Calculated properties

Crystal & Space group & System & Functional & Mean atomic volume [Å3/atom] \\
\hline
O$_{4}$SiTi & C2 & uniaxial [001] strain of +4.5% & rigid-ion Morse (force field) & 19 \\